Relaxed structures from a DFT study of these cases:
- MoCl5 adsorbed on a full inhibitor layer of butanal (bound by butanal → C4H7O* + ½ H2; 5.4 per nm²) on bare Pt(111)
- the reaction MoCl5 → MoCl4* + Cl* at a full inhibitor layer of butanal (bound by butanal → C4H7O* + ½ H2; 5.4 per nm²) on bare Pt(111)
- the reaction [C4H7O]* + MoCl5 → Cl* + [C4H7O]MoCl4* at a full inhibitor layer of butanal (bound by butanal → C4H7O* + ½ H2; 5.4 per nm²) on bare Pt(111)
- MoCl5 adsorbed on a full inhibitor layer of butanal (bound by butanal → C4H7O* + ½ H2; 5.4 per nm²), less one molecule per cell, on bare Pt(111)

They can include metastable forms and reference structures, such as a clean host or a free molecule. Learned potentials proposed many of the starting structures, and made any amorphous part.

A slab (C36Cl5H63MoO9Pt100, net moment 1.6 μB), relaxed in r2SCAN+rVV10 with the first 50 atoms held:
214
Lattice="13.878 0 0 -6.939 12.0187 0 0 0 30" pbc="T T F"
Pt 0 1.602 6
Pt 2.776 1.602 6
Pt 5.551 1.602 6
Pt 8.327 1.602 6
Pt 11.102 1.602 6
Pt -1.388 4.006 6
Pt 1.388 4.006 6
Pt 4.163 4.006 6
Pt 6.939 4.006 6
Pt 9.715 4.006 6
Pt -2.776 6.41 6
Pt 0 6.41 6
Pt 2.776 6.41 6
Pt 5.551 6.41 6
Pt 8.327 6.41 6
Pt -4.163 8.814 6
Pt -1.388 8.814 6
Pt 1.388 8.814 6
Pt 4.163 8.814 6
Pt 6.939 8.814 6
Pt -5.551 11.217 6
Pt -2.776 11.217 6
Pt 0 11.217 6
Pt 2.776 11.217 6
Pt 5.551 11.217 6
Pt 1.388 0.801 8.266
Pt 4.163 0.801 8.266
Pt 6.939 0.801 8.266
Pt 9.715 0.801 8.266
Pt 12.49 0.801 8.266
Pt 0 3.205 8.266
Pt 2.776 3.205 8.266
Pt 5.551 3.205 8.266
Pt 8.327 3.205 8.266
Pt 11.102 3.205 8.266
Pt -1.388 5.609 8.266
Pt 1.388 5.609 8.266
Pt 4.163 5.609 8.266
Pt 6.939 5.609 8.266
Pt 9.715 5.609 8.266
Pt -2.776 8.012 8.266
Pt 0 8.012 8.266
Pt 2.776 8.012 8.266
Pt 5.551 8.012 8.266
Pt 8.327 8.012 8.266
Pt -4.163 10.416 8.266
Pt -1.388 10.416 8.266
Pt 1.388 10.416 8.266
Pt 4.163 10.416 8.266
Pt 6.939 10.416 8.266
Pt 2.782 0.009 10.511
Pt 5.589 0.015 10.507
Pt 8.38 0.011 10.487
Pt 11.146 0.009 10.548
Pt 1.439 2.43 10.502
Pt 4.234 2.406 10.528
Pt 6.977 2.405 10.509
Pt 12.504 2.37 10.508
Pt -2.743 4.773 10.487
Pt 0.06 4.8 10.508
Pt 2.808 4.826 10.527
Pt 5.584 4.847 10.509
Pt 8.39 4.791 10.511
Pt -4.121 7.231 10.515
Pt -1.354 7.195 10.52
Pt 1.456 7.237 10.532
Pt 6.954 7.209 10.508
Pt -2.739 9.621 10.504
Pt 0.047 9.577 10.545
Pt 5.57 9.604 10.514
Pt 9.743 2.393 10.641
Pt 4.225 7.241 10.624
Pt -5.49 9.632 10.566
Pt 2.816 9.589 10.586
Pt -6.911 11.981 10.565
Pt 0.117 1.637 12.743
Pt -1.25 3.985 12.726
Pt 7.006 4.052 12.739
Pt 8.369 6.441 12.717
Pt 7.076 8.827 12.748
Pt 0.091 11.224 12.725
Pt -2.666 11.265 12.738
Pt 2.881 1.648 12.766
Pt 4.235 4.028 12.761
Pt -2.6 6.361 12.762
Pt 0.132 6.413 12.758
Pt 2.863 6.435 12.818
Pt -1.292 8.852 12.809
Pt 2.824 11.238 12.752
Pt 5.706 11.239 12.829
Pt 5.643 1.644 12.935
Pt 8.453 1.671 12.866
Pt -4.054 8.797 12.91
Pt 11.212 1.619 13.033
Pt 1.494 4.018 12.989
Pt 9.792 4.08 12.969
Pt 5.609 6.406 13.037
Pt 4.273 8.863 13.039
Pt -5.407 11.271 13.012
Pt 1.463 8.827 13.072
C -3.381 8.642 14.743
C 6.337 1.505 14.753
C 10.054 4.812 14.76
C 4.728 9.535 14.811
O 7.57 1.524 14.904
O -3.021 5.742 14.902
O -2.164 8.731 14.91
O 5.353 10.612 14.868
C -4.946 11.624 14.914
C 11.453 1.711 14.995
C 1.56 3.927 14.984
C 5.895 6.192 14.985
C 1.245 8.686 15.043
H -0.051 10.382 15.117
H 4.689 4.427 15.152
H 0.457 5.73 15.216
H 0.563 1.107 15.254
O -3.836 11.343 15.307
H 3.417 11.945 15.403
O 12.295 2.44 15.457
O 2.369 3.218 15.518
O 6.798 6.787 15.519
H -0.412 4.256 15.577
H 9.008 7.449 15.575
O 1.595 7.683 15.605
H 4.84 0.422 15.693
H 8.831 3.342 15.701
C 0.547 4.763 15.724
C 0.941 0.23 15.796
C 4.962 5.289 15.776
C 0.638 9.864 15.794
H 7.036 11.552 15.827
C 10.55 0.889 15.887
C 5.436 1.311 15.929
H 9.58 1.397 15.891
H 4.696 2.121 15.928
C 9.261 4.317 15.932
H 4.02 5.841 15.902
C -4.315 8.344 15.874
H -5.078 9.13 15.897
H 8.41 5.014 15.987
H 4.132 7.84 15.953
H 1.462 10.571 15.97
C 4.362 8.891 16.113
H 3.404 9.348 16.397
H 6.341 4.118 16.913
H -0.734 8.627 16.858
H 6.348 8.708 16.912
H 2.31 1.226 17.119
H 10.948 3.732 17.132
C 5.558 4.857 17.113
H -2.873 7.379 17.124
C -0.066 9.456 17.091
H 6.95 0.416 17.154
C 1.425 0.59 17.195
C 0.86 4.938 17.204
C -3.641 8.15 17.226
C 5.382 9.11 17.231
H 12.089 0.287 17.268
C 11.097 0.748 17.302
C 6.141 1.143 17.272
C 10.032 4.315 17.252
H 1.805 5.481 17.304
H -0.435 6.657 17.398
H 5.516 10.181 17.392
H -0.716 10.288 17.376
H 10.344 5.332 17.488
H -3.118 9.067 17.514
H 6.62 2.081 17.567
H 3.911 3.511 17.584
H 6.062 5.71 17.575
H -4.445 10.778 17.614
H 0.643 1.206 17.653
H 11.251 1.735 17.739
H 1 3.961 17.672
H 3.156 10.921 17.822
H -1.185 5.123 17.865
C -0.26 5.699 17.892
H 8.651 6.876 17.98
H 1.523 8.286 18
C 4.513 4.288 18.06
C -5.228 11.392 18.058
H -2.253 11.762 18.06
H 9.151 0.349 18.172
H 8.871 2.721 18.151
H -6.125 10.778 18.173
C 3.224 11.951 18.175
C 9.218 7.759 18.288
C 0.837 9.094 18.26
C 5.172 0.678 18.35
C 9.187 3.742 18.379
H 3.822 5.067 18.39
H 4.766 7.372 18.378
H 4.383 1.41 18.53
H 8.288 4.341 18.548
C 4.931 8.443 18.522
H 8.502 8.564 18.463
H 1.42 9.953 18.595
H -0.021 5.889 18.94
H 3.995 8.875 18.885
H 4.979 3.863 18.951
H 0.238 8.754 19.106
H -4.896 11.677 19.058
H -4.173 7.533 19.238
H 3.575 11.927 19.207
H 5.688 0.51 19.297
H 9.755 3.711 19.309
H 5.68 8.565 19.306
Cl -1.223 2.92 19.913
Cl 1.996 2.613 20.031
Cl 6.127 11.782 20.416
Mo 0.306 1.597 21.151
Cl 1.871 0.193 22.155
Cl -0.324 2.502 23.083

A slab (C36Cl5H63MoO9Pt100, net moment 1.6 μB), relaxed in r2SCAN+rVV10 with the first 50 atoms held:
214
Lattice="13.878 0 0 -6.939 12.0187 0 0 0 30" pbc="T T F"
Pt 0 1.602 6
Pt 2.776 1.602 6
Pt 5.551 1.602 6
Pt 8.327 1.602 6
Pt 11.102 1.602 6
Pt -1.388 4.006 6
Pt 1.388 4.006 6
Pt 4.163 4.006 6
Pt 6.939 4.006 6
Pt 9.715 4.006 6
Pt -2.776 6.41 6
Pt 0 6.41 6
Pt 2.776 6.41 6
Pt 5.551 6.41 6
Pt 8.327 6.41 6
Pt -4.163 8.814 6
Pt -1.388 8.814 6
Pt 1.388 8.814 6
Pt 4.163 8.814 6
Pt 6.939 8.814 6
Pt -5.551 11.217 6
Pt -2.776 11.217 6
Pt 0 11.217 6
Pt 2.776 11.217 6
Pt 5.551 11.217 6
Pt 1.388 0.801 8.266
Pt 4.163 0.801 8.266
Pt 6.939 0.801 8.266
Pt 9.715 0.801 8.266
Pt 12.49 0.801 8.266
Pt 0 3.205 8.266
Pt 2.776 3.205 8.266
Pt 5.551 3.205 8.266
Pt 8.327 3.205 8.266
Pt 11.102 3.205 8.266
Pt -1.388 5.609 8.266
Pt 1.388 5.609 8.266
Pt 4.163 5.609 8.266
Pt 6.939 5.609 8.266
Pt 9.715 5.609 8.266
Pt -2.776 8.012 8.266
Pt 0 8.012 8.266
Pt 2.776 8.012 8.266
Pt 5.551 8.012 8.266
Pt 8.327 8.012 8.266
Pt -4.163 10.416 8.266
Pt -1.388 10.416 8.266
Pt 1.388 10.416 8.266
Pt 4.163 10.416 8.266
Pt 6.939 10.416 8.266
Pt 2.79 0.01 10.503
Pt 5.58 0.007 10.531
Pt 8.379 0.006 10.486
Pt 11.148 0.007 10.548
Pt 1.44 2.434 10.493
Pt 4.242 2.405 10.53
Pt 6.978 2.396 10.509
Pt 12.502 2.372 10.499
Pt -2.747 4.774 10.485
Pt 0.06 4.806 10.506
Pt 2.809 4.83 10.527
Pt 5.587 4.844 10.507
Pt 8.39 4.786 10.511
Pt -4.121 7.23 10.514
Pt -1.353 7.196 10.52
Pt 1.457 7.239 10.536
Pt 6.954 7.204 10.505
Pt -2.736 9.626 10.515
Pt 0.051 9.576 10.547
Pt 5.568 9.6 10.513
Pt 9.74 2.388 10.639
Pt 4.226 7.241 10.627
Pt -5.489 9.625 10.562
Pt 2.818 9.585 10.591
Pt -6.907 11.978 10.557
Pt 0.113 1.635 12.727
Pt -1.25 3.997 12.714
Pt 7.007 4.046 12.736
Pt 8.365 6.433 12.717
Pt 7.071 8.815 12.742
Pt 0.103 11.222 12.731
Pt 2.876 1.667 12.75
Pt 4.232 4.033 12.758
Pt -2.599 6.365 12.762
Pt 0.134 6.421 12.765
Pt 2.862 6.439 12.821
Pt -1.283 8.852 12.81
Pt 2.833 11.232 12.754
Pt 5.706 11.232 12.825
Pt -2.658 11.28 12.781
Pt 8.471 1.669 12.864
Pt -4.051 8.78 12.905
Pt 11.223 1.622 13.019
Pt 5.652 1.652 12.958
Pt 1.484 4.024 12.979
Pt 9.796 4.081 12.975
Pt 5.61 6.401 13.034
Pt -5.408 11.259 12.957
Pt 1.47 8.829 13.094
Pt 4.282 8.862 13.064
C -3.383 8.632 14.741
C 6.393 1.516 14.756
C 10.067 4.805 14.767
C 4.771 9.54 14.828
C -4.811 11.587 14.803
O 7.633 1.513 14.872
O -3.025 5.751 14.899
O -2.169 8.725 14.917
O 5.395 10.619 14.873
C 11.546 1.705 14.97
C 1.505 3.801 14.965
C 5.893 6.129 14.974
C 1.256 8.723 15.067
H -0.129 10.351 15.098
O -3.625 11.418 15.058
H 4.688 4.389 15.19
H -0.36 4.787 15.248
H 0.554 0.83 15.366
O 12.439 2.395 15.397
H 3.437 11.991 15.401
O 2.254 2.997 15.453
O 6.863 6.604 15.514
H 8.903 7.538 15.532
H 8.884 3.313 15.725
H 1.064 5.707 15.656
H 3.916 5.855 15.693
O 1.666 7.76 15.662
C 1.124 0.016 15.83
H 4.958 0.463 15.846
C 0.607 4.714 15.757
C 4.873 5.318 15.751
C 0.575 9.876 15.791
C 10.642 0.915 15.89
H 9.701 1.473 15.947
C -4.328 8.353 15.87
H 7.339 11.217 15.933
C 5.555 1.371 15.988
H 4.809 2.175 15.99
C 9.318 4.286 15.958
H 4.138 7.863 15.983
H -5.006 9.211 15.951
H 1.361 10.624 15.973
H 8.467 4.978 16.06
C 4.421 8.901 16.139
H 3.496 9.406 16.451
H -0.622 8.488 16.898
H 6.378 8.508 16.93
H 2.453 1.208 17.027
H -2.918 7.243 17.024
H 11.056 3.683 17.083
C -0.119 9.438 17.086
H 12.201 0.192 17.18
C 1.698 0.434 17.179
H 7.121 0.523 17.185
C 0.448 4.33 17.224
H 6.11 4.311 17.185
C 10.146 4.267 17.244
C 5.296 5.045 17.189
C -3.663 8.022 17.2
C 5.482 9.057 17.231
C 11.248 0.721 17.274
C 6.361 1.304 17.283
H -0.174 3.436 17.305
H 5.762 10.109 17.323
H -0.912 10.165 17.29
H 6.908 2.241 17.419
H 10.472 5.281 17.472
H -3.801 10.874 17.488
H 3.676 3.658 17.606
H 1.42 4.067 17.64
H -1.121 5.784 17.582
H 5.721 5.955 17.618
H -3.115 8.889 17.573
H 0.88 0.911 17.728
H 11.491 1.691 17.71
H 8.604 6.718 17.844
H 3.185 10.971 17.826
C 4.133 4.553 18.034
C -0.163 5.48 18.012
H 0.495 6.353 17.999
C -4.671 11.301 17.987
H 3.35 5.315 18.097
H 1.637 8.656 18.095
H -5.415 10.512 18.121
H 9.04 2.671 18.209
C 9.187 7.562 18.224
C 3.369 11.983 18.192
H 9.339 0.465 18.268
C 0.793 9.32 18.297
H 4.999 0.045 18.408
C 9.348 3.701 18.407
C 5.479 1.022 18.49
H 4.569 7.532 18.487
H 8.482 8.36 18.467
H 4.686 1.765 18.596
H 8.445 4.29 18.591
C 4.966 8.546 18.57
H 1.186 10.294 18.595
H -0.335 5.188 19.049
H 4.165 9.182 18.952
H -4.365 11.627 18.982
H 4.451 4.317 19.051
H 0.248 8.909 19.149
H 9.667 7.253 19.154
H 3.787 11.907 19.197
H 9.943 3.694 19.32
H 5.761 8.535 19.317
H 6.063 1.028 19.412
Cl -1.3 2.579 20.116
Cl 1.947 2.578 20.076
Cl 6.451 11.464 20.118
Mo 0.414 1.276 21.113
Cl -4.8 11.954 21.934
Cl -0.274 1.839 23.158

A slab (C36Cl5H63MoO9Pt100, net moment 2.2 μB), relaxed in r2SCAN+rVV10 with the first 50 atoms held:
214
Lattice="13.878 0 0 -6.939 12.0187 0 0 0 30" pbc="T T F"
Pt 0 1.602 6
Pt 2.776 1.602 6
Pt 5.551 1.602 6
Pt 8.327 1.602 6
Pt 11.102 1.602 6
Pt -1.388 4.006 6
Pt 1.388 4.006 6
Pt 4.163 4.006 6
Pt 6.939 4.006 6
Pt 9.715 4.006 6
Pt -2.776 6.41 6
Pt 0 6.41 6
Pt 2.776 6.41 6
Pt 5.551 6.41 6
Pt 8.327 6.41 6
Pt -4.163 8.814 6
Pt -1.388 8.814 6
Pt 1.388 8.814 6
Pt 4.163 8.814 6
Pt 6.939 8.814 6
Pt -5.551 11.217 6
Pt -2.776 11.217 6
Pt 0 11.217 6
Pt 2.776 11.217 6
Pt 5.551 11.217 6
Pt 1.388 0.801 8.266
Pt 4.163 0.801 8.266
Pt 6.939 0.801 8.266
Pt 9.715 0.801 8.266
Pt 12.49 0.801 8.266
Pt 0 3.205 8.266
Pt 2.776 3.205 8.266
Pt 5.551 3.205 8.266
Pt 8.327 3.205 8.266
Pt 11.102 3.205 8.266
Pt -1.388 5.609 8.266
Pt 1.388 5.609 8.266
Pt 4.163 5.609 8.266
Pt 6.939 5.609 8.266
Pt 9.715 5.609 8.266
Pt -2.776 8.012 8.266
Pt 0 8.012 8.266
Pt 2.776 8.012 8.266
Pt 5.551 8.012 8.266
Pt 8.327 8.012 8.266
Pt -4.163 10.416 8.266
Pt -1.388 10.416 8.266
Pt 1.388 10.416 8.266
Pt 4.163 10.416 8.266
Pt 6.939 10.416 8.266
Pt 2.793 0.025 10.526
Pt 5.572 0.006 10.539
Pt 8.378 0 10.472
Pt -1.37 2.395 10.491
Pt 1.413 2.42 10.511
Pt 4.22 2.398 10.538
Pt 6.974 2.397 10.502
Pt -2.749 4.784 10.49
Pt 2.81 4.825 10.536
Pt 5.6 4.836 10.503
Pt 8.398 4.779 10.52
Pt -4.128 7.229 10.489
Pt -1.327 7.207 10.499
Pt 6.964 7.186 10.519
Pt -2.739 9.637 10.504
Pt 0.064 9.576 10.533
Pt 5.573 9.58 10.496
Pt 4.213 12.014 10.515
Pt 9.745 2.383 10.618
Pt 0.073 4.815 10.565
Pt 1.428 7.211 10.621
Pt 4.227 7.221 10.625
Pt 2.82 9.549 10.576
Pt -5.49 9.622 10.556
Pt -6.887 11.983 10.556
Pt -1.292 4.053 12.745
Pt 4.281 4.053 12.748
Pt -2.681 6.401 12.702
Pt 7.08 8.78 12.742
Pt 0.118 11.226 12.714
Pt 2.837 11.199 12.725
Pt 0.068 1.633 12.76
Pt 8.473 1.647 12.849
Pt 2.892 1.682 12.791
Pt 7.049 4.041 12.758
Pt 2.896 6.449 12.838
Pt 8.41 6.394 12.757
Pt -1.285 8.895 12.765
Pt 5.697 11.186 12.757
Pt -2.654 11.317 12.8
Pt 11.201 1.578 12.916
Pt 5.694 1.659 12.941
Pt 0.113 6.458 12.908
Pt -4.06 8.755 12.871
Pt 1.508 4.024 12.979
Pt 9.821 4.045 13.008
Pt -5.414 11.224 12.96
Pt 5.657 6.379 13.064
Pt 1.504 8.848 13.134
Pt 4.314 8.837 13.079
C 6.395 1.535 14.748
C 11.853 1.455 14.748
C -3.363 8.601 14.694
C 1.734 3.3 14.784
C 4.894 9.539 14.806
O 5.406 10.678 14.818
C -4.74 11.361 14.785
O 7.628 1.506 14.909
O -0.817 1.587 14.942
O 2.41 2.272 14.932
C 10.283 4.168 14.921
O -2.188 8.884 14.895
O -3.512 11.357 14.933
C 5.87 6.108 15.013
H -0.287 10.296 14.989
Cl -0.589 6.533 15.12
C 1.393 8.986 15.124
O 11.447 4.109 15.254
H 4.577 4.484 15.413
H 3.796 6.033 15.482
H 0.043 4.19 15.627
H 8.464 5.035 15.591
O 6.888 6.442 15.572
H 9.351 7.115 15.575
H 1.175 11.015 15.621
H 8.669 8.684 15.711
C 0.541 10.118 15.681
H 10.62 0.112 15.754
H 0.574 0.231 15.783
H 10.006 1.733 15.766
H 4.616 2.059 15.777
C 4.709 5.509 15.792
C -4.257 8.152 15.808
O 1.992 8.225 15.832
H 5.104 0.408 15.928
C 10.924 1.157 15.893
C 5.498 1.433 15.943
H 8.617 3.336 15.893
C 1.056 3.936 15.948
C 9.174 4.28 15.937
H 7.654 10.546 16.038
C -5.631 11.468 15.992
H 1.529 4.914 16.102
H 4.153 8.014 16.097
C 4.864 8.832 16.127
H 5.869 8.404 16.231
H 0.492 2.167 16.978
C 0.021 9.897 17.102
H 3.606 10.247 17.127
H 2.62 0.646 17.179
H 6.595 2.76 17.214
C 1.009 3.098 17.214
C -3.658 8.283 17.202
H -0.332 8.865 17.192
H -0.862 10.535 17.223
H 12.448 0.74 17.339
C 11.572 1.387 17.251
C 6.193 1.744 17.261
H 11.949 2.411 17.28
C 9.681 4.579 17.345
C 4.918 5.55 17.304
H 10.162 5.56 17.344
H -2.876 7.528 17.333
H -3.151 9.246 17.295
C 4.578 9.776 17.291
H 5.32 10.578 17.295
C -4.871 11.729 17.288
H 7.053 1.079 17.385
H -4.12 10.95 17.432
H 2.015 2.818 17.54
H 10.467 3.87 17.611
H 5.613 4.758 17.597
H 5.409 6.488 17.569
H 2.9 6.186 17.77
H 3.147 4.445 17.887
H -0.714 4.17 17.963
H 1.448 11.229 18.024
H 7.732 5.177 18.085
C 3.613 5.413 18.07
H 8.387 8.935 18.14
H 8.606 7.19 18.151
H 1.866 9.515 18.166
C 1.041 10.226 18.179
H 9.687 1.697 18.284
H 4.386 2.276 18.34
C 0.27 3.848 18.313
C 9.13 8.141 18.254
C 10.619 1.138 18.409
C 5.247 1.609 18.445
C 8.566 4.536 18.379
H 10.36 0.081 18.491
H 0.474 0.626 18.455
H 4.866 0.588 18.531
H 8.179 3.522 18.499
C -5.783 11.794 18.506
H 0.812 4.747 18.615
H 3.842 8.246 18.643
C 4.583 9.049 18.627
H 7.487 10.89 18.602
H 5.562 8.605 18.829
H 3.776 5.503 19.147
H 0.13 3.226 19.2
H 0.595 10.202 19.173
H -4.347 8.201 19.266
H 11.065 1.446 19.357
H 5.748 1.859 19.382
H 8.922 4.872 19.355
H 4.351 9.732 19.446
H -5.198 11.895 19.422
Cl -2.248 5.937 19.989
Cl 1.099 7.274 20.202
Cl -1.937 9.579 20.274
Mo -1.024 7.601 20.86
Cl -1.115 7.498 23.095

A slab (C36Cl5H63MoO9Pt100, net moment 2.1 μB), relaxed in r2SCAN+rVV10 with the first 50 atoms held:
214
Lattice="13.878 0 0 -6.939 12.0187 0 0 0 30" pbc="T T F"
Pt 0 1.602 6
Pt 2.776 1.602 6
Pt 5.551 1.602 6
Pt 8.327 1.602 6
Pt 11.102 1.602 6
Pt -1.388 4.006 6
Pt 1.388 4.006 6
Pt 4.163 4.006 6
Pt 6.939 4.006 6
Pt 9.715 4.006 6
Pt -2.776 6.41 6
Pt 0 6.41 6
Pt 2.776 6.41 6
Pt 5.551 6.41 6
Pt 8.327 6.41 6
Pt -4.163 8.814 6
Pt -1.388 8.814 6
Pt 1.388 8.814 6
Pt 4.163 8.814 6
Pt 6.939 8.814 6
Pt -5.551 11.217 6
Pt -2.776 11.217 6
Pt 0 11.217 6
Pt 2.776 11.217 6
Pt 5.551 11.217 6
Pt 1.388 0.801 8.266
Pt 4.163 0.801 8.266
Pt 6.939 0.801 8.266
Pt 9.715 0.801 8.266
Pt 12.49 0.801 8.266
Pt 0 3.205 8.266
Pt 2.776 3.205 8.266
Pt 5.551 3.205 8.266
Pt 8.327 3.205 8.266
Pt 11.102 3.205 8.266
Pt -1.388 5.609 8.266
Pt 1.388 5.609 8.266
Pt 4.163 5.609 8.266
Pt 6.939 5.609 8.266
Pt 9.715 5.609 8.266
Pt -2.776 8.012 8.266
Pt 0 8.012 8.266
Pt 2.776 8.012 8.266
Pt 5.551 8.012 8.266
Pt 8.327 8.012 8.266
Pt -4.163 10.416 8.266
Pt -1.388 10.416 8.266
Pt 1.388 10.416 8.266
Pt 4.163 10.416 8.266
Pt 6.939 10.416 8.266
Pt 2.781 0.007 10.512
Pt 5.563 0.001 10.54
Pt 8.371 0.002 10.48
Pt 1.413 2.414 10.503
Pt 4.226 2.401 10.519
Pt 6.971 2.402 10.5
Pt 12.498 2.385 10.485
Pt -2.77 4.802 10.511
Pt 0.053 4.801 10.528
Pt 2.804 4.815 10.526
Pt 5.592 4.843 10.508
Pt 8.387 4.792 10.525
Pt -1.346 7.205 10.483
Pt 6.962 7.187 10.525
Pt -2.766 9.637 10.537
Pt 0.074 9.6 10.497
Pt 5.567 9.579 10.499
Pt 4.208 12.008 10.522
Pt 9.735 2.388 10.608
Pt -4.109 7.233 10.553
Pt 1.417 7.205 10.57
Pt 4.22 7.22 10.618
Pt 2.818 9.55 10.582
Pt -5.502 9.615 10.572
Pt -6.898 11.973 10.566
Pt 2.87 1.688 12.745
Pt -1.325 4.011 12.704
Pt 4.247 4.032 12.748
Pt 7.047 8.784 12.742
Pt -1.327 8.895 12.7
Pt 0.086 11.21 12.725
Pt 2.809 11.202 12.731
Pt 0.065 1.629 12.764
Pt 8.448 1.637 12.836
Pt 7.019 4.05 12.757
Pt 2.867 6.434 12.809
Pt 8.365 6.411 12.773
Pt -2.728 6.467 12.785
Pt 0.112 6.461 12.803
Pt 5.698 11.184 12.786
Pt -2.677 11.302 12.821
Pt 11.19 1.568 12.911
Pt 5.667 1.655 12.923
Pt 1.471 4.022 12.961
Pt 9.784 4.044 13.007
Pt -4.097 8.798 13.023
Pt 4.268 8.848 13.048
Pt -5.422 11.259 12.989
Pt 5.594 6.371 13.098
Pt 1.456 8.835 13.081
C 6.364 1.58 14.732
C 11.753 1.441 14.779
C 1.597 3.474 14.85
Cl -1.266 6.587 14.781
C 4.754 9.542 14.798
C -4.692 11.548 14.784
O 7.594 1.513 14.898
C 10.18 4.141 14.936
O 5.364 10.629 14.857
O -3.459 11.553 14.895
O 12.936 1.584 15.048
C -3.854 8.716 14.998
C 1.216 8.673 15.046
C 5.642 6.073 15.055
O 2.33 2.552 15.163
H -0.527 9.879 15.193
O 11.32 4.016 15.317
H -0.222 4.39 15.39
H 3.531 6.016 15.408
H 7.932 8.797 15.387
H 4.33 4.472 15.481
H 8.318 5.024 15.482
O -2.8 8.983 15.506
H 9.825 1.7 15.625
H 8.654 7.252 15.59
O 1.689 7.737 15.642
H 10.44 0.087 15.662
H 4.516 2.059 15.664
O 6.642 6.342 15.675
H 0.952 10.685 15.662
H 0.62 0.442 15.763
C 10.73 1.13 15.836
C 4.431 5.523 15.792
C 8.819 8.31 15.811
C 0.402 9.737 15.757
C 5.462 1.582 15.927
C 0.745 4.194 15.853
C 9.05 4.34 15.914
H 3.795 8.028 15.947
H 8.533 3.375 15.983
H 1.195 5.186 15.99
C -5.537 11.74 16.008
H 5.211 0.528 16.102
C 4.496 8.842 16.095
H -6.077 10.799 16.167
H 5.465 8.408 16.368
H 6.373 3.24 16.936
H 3.062 10.226 16.888
H 0.003 2.53 16.954
H 2.605 1.138 17.052
H 10.041 5.782 17.144
C 2.191 0.147 17.244
C 6.1 2.205 17.164
C 0.545 3.452 17.168
H -0.413 8.413 17.223
C 0.102 9.378 17.208
C 4.018 9.788 17.195
C 11.22 1.351 17.26
H 11.615 2.367 17.341
C 9.549 4.814 17.277
C 4.571 5.661 17.309
C -4.898 8.559 17.307
H -1.712 10.54 17.344
H 4.726 10.613 17.292
H 7.034 1.685 17.392
H -3.893 11.499 17.388
H 12.059 0.68 17.465
H 4.975 6.648 17.539
H -4.421 9.528 17.469
H 1.502 3.152 17.601
H 10.325 4.136 17.638
H -1.196 4.619 17.694
H 5.315 4.949 17.674
H 2.506 6.187 17.693
H -4.205 7.824 17.717
H 6.991 9.311 17.73
H 1.037 9.242 17.758
H 2.854 4.47 17.871
H 7.594 5.501 17.911
H 7.136 7.56 17.867
C -0.76 10.44 17.871
H -0.259 11.413 17.869
C 3.255 5.469 18.038
H 9.293 1.863 18.1
H 4.219 2.666 18.139
C -0.246 4.315 18.14
C 7.654 8.502 18.05
H 9.667 0.143 18.189
C 10.099 1.144 18.269
C 8.428 4.917 18.301
H 0.46 0.821 18.366
C 5.161 2.158 18.36
H 0.303 5.226 18.392
H 3.148 8.246 18.441
C 1.327 0.17 18.496
C 3.849 9.077 18.528
H 4.924 1.127 18.631
H 8.045 3.927 18.563
H -5.979 11.191 18.746
H 4.801 8.677 18.887
H -0.98 10.186 18.912
H -0.46 3.781 19.07
H 3.379 5.601 19.115
H 7.801 8.605 19.128
H 5.605 2.644 19.231
H 8.779 5.391 19.22
H 10.453 1.276 19.293
H 3.464 9.759 19.289
H 1.893 0.54 19.353
Cl -2.269 7 19.357
Cl 1.166 7.567 20.462
Mo -0.969 7.414 21.127
Cl -1.59 9.37 22.026
Cl -1.192 5.741 22.598
